Simulation summary

crystal & space group & system & functional & remark & result \\
\hline
cubic O7V2Zr & Pa-3, No. 205 & hole carriers & HSE06 + SOC & The holes are so heavy that they may hop rather than move in bands, which the calculation assumes & peak thermoelectric power factor per relaxation time at 600 K 16 ×10¹⁰ W/(m K² s) \\
In2O7P2 & P2_1/c, No. 14 & hole carriers & r2SCAN + SOC & The holes are so heavy that they may hop rather than move in bands, which the calculation assumes & peak thermoelectric power factor per relaxation time at 900 K 13 ×10¹⁰ W/(m K² s) \\
Bi2Ge2Se5 & P-3m1 & holes & r2SCAN + SOC & The undoped crystal's own electrons and holes change the coefficient by 10 μV/K or more up to 10¹⁹ per cm³ at 600 K and up to 10²⁰ at 900 K, and the second set's often at heavier doping and lower temperature too. Those values hang on the gap, and on giving electrons and holes the same relaxation time. r2SCAN usually makes a gap too narrow. HSE06 gives these bands a gap of 0.39 eV & peak thermoelectric power factor per relaxation time at room temperature 28 ×10¹⁰ W/(m K² s); peak thermoelectric power factor per relaxation time at 600 K 61 ×10¹⁰ W/(m K² s); peak thermoelectric power factor per relaxation time at 900 K 76 ×10¹⁰ W/(m K² s) \\
Ba3Ca2N6Si2 & C2/c, No. 15 & hole carriers & HSE06 + SOC & - & peak thermoelectric power factor per relaxation time at room temperature 7.2 ×10¹⁰ W/(m K² s); peak thermoelectric power factor per relaxation time at 600 K 14 ×10¹⁰ W/(m K² s); peak thermoelectric power factor per relaxation time at 900 K 16 ×10¹⁰ W/(m K² s) \\
α-P2Zn & P4_32_12, No. 96 & hole carriers & r2SCAN + SOC & - & peak thermoelectric power factor per relaxation time at 600 K 37 ×10¹⁰ W/(m K² s); peak thermoelectric power factor per relaxation time at 900 K 47 ×10¹⁰ W/(m K² s) \\
ordered GeTe0.5S0.5 & P2_1/m, No. 11 & conduction electrons & r2SCAN + SOC & The undoped crystal's own electrons and holes change the coefficient by 10 μV/K or more up to 10¹⁸ per cm³ at 600 K and up to 10¹⁹ at 900 K, and the second set's often at heavier doping and lower temperature too. Those values, of which some even have their sign reversed, hang on the gap, and on giving electrons and holes the same relaxation time. r2SCAN usually makes a gap too narrow. HSE06 gives these bands a gap of 0.83 eV & peak thermoelectric power factor per relaxation time at room temperature 30 ×10¹⁰ W/(m K² s) \\
CoSbS & Pbca & electrons & r2SCAN + SOC & The undoped crystal's own electrons and holes change the coefficient by 10 μV/K or more up to 10¹⁹ per cm³ at 600 K and up to 10²⁰ at 900 K, and the second set's often at heavier doping and lower temperature too. Those values hang on the gap, and on giving electrons and holes the same relaxation time. r2SCAN usually makes a gap too narrow & peak thermoelectric power factor per relaxation time at 600 K 44 ×10¹⁰ W/(m K² s); peak thermoelectric power factor per relaxation time at 900 K 63 ×10¹⁰ W/(m K² s) \\
Li2Nb4O11 & C2/c, No. 15 & conduction electrons & r2SCAN + SOC & - & peak thermoelectric power factor per relaxation time at 900 K 26 ×10¹⁰ W/(m K² s) \\